Q: What does DFT-HSE06 give for an In atom (bonded to 6 O at 2.09 to 2.41 Å; 3.0 Å from the defect's centre; 2.0 Å into the amorphous InGa3Zn2O8 from the interface) at a Ga vacancy with added H (charge -2; 3.0 Å into the amorphous InGa3Zn2O8 from the interface) in a stack of amorphous HfO2 on amorphous InGa3Zn2O8 (remark: one small model of the interface; includes a wider rearrangement of the stack; an unsure alignment)?
A: The In IAO charge (ground state) is 1.14 e.